Si(110), with one H on each top Si atom, then modified (added HF: 3.2 per nm²), recoil ejection of SiH2F from the surface, kick along the outward normal to the group SiH2F as a whole, which has 1 Si-Si bond to the surface and whose Si lies 0.95 Å below the highest atom, 1.25 nm² cell at 0 K, one trajectory after a recoil of 5.3 eV by r2SCAN molecular dynamics -> greatest force pulling the SiH2F back 2.11 eV/Å, rise of the SiH2F at the greatest force 0.950 Å, angle of its flight from the normal (as the SiH2F comes clear) 41 degrees, kinetic energy of its lateral motion (as the SiH2F comes clear) 0.30 eV, kinetic energy of its rotation and vibration (as the SiH2F comes clear) 0.20 eV, kinetic energy of the slab (as the SiH2F comes clear) 0.76 eV